{"formula": "regular Ge-Ge bond near the GeO2/Ge(001) interface with 2 F atoms added", "case": "1.1 angstroms inside the germanium from interface 1", "xc": "r2SCAN meta-GGA", "remark": "one site in one model; not checked against measurements", "binding energy (positive if bound) relative to 2 separate atoms of interstitial F 7.5 Å into the Ge (Fermi level at the VBM of Ge) [eV]": 2.68, "binding energy (positive if bound) relative to 2 separate atoms of interstitial F 7.5 Å into the Ge (Fermi level at mid-gap of Ge) [eV]": 2.42, "binding energy (positive if bound) relative to 2 separate atoms of interstitial F 7.5 Å into the Ge (Fermi level at the CBM of Ge) [eV]": 2.16}